Zr₆CdGa (space group #200)
functional: DFT-PBEsol
remark: without LO-TO splitting
ω_max(Γ): 249 cm-1

Ga₂BN₂Sb (space group #8)
functional: PET-OMat-S (machine-learned potential)
remark: without LO-TO splitting
ω_max(Γ): 1340 cm-1

L12 Pd₃Ag, (001) in-plane biaxial strain of -2.25%
functional: MACE-MPA-0 (machine-learned potential)
remark: without LO-TO splitting
ω_max(Γ): 191 cm-1

CuCdAlTe₃ (space group #8)
functional: DFT-r2SCAN
remark: without LO-TO splitting
ω_max(Γ): 324 cm-1

Cu₇Co (space group #225)
functional: DFT-PBEsol
remark: not the ground state; without LO-TO splitting
ω_max(Γ): 275 cm-1

Ba3Lu2S6 (space group I4/mmm)
functional: DFT-PBEsol
remark: without LO-TO splitting
ω_max(Γ): 360 cm-1

SrHfPt₂ (space group #123)
functional: DFT-r2SCAN
remark: without LO-TO splitting
ω_max(Γ): 156 cm-1

CaGa₂S₂Te₂ (space group #5)
functional: DFT-r2SCAN
remark: without LO-TO splitting
ω_max(Γ): 352 cm-1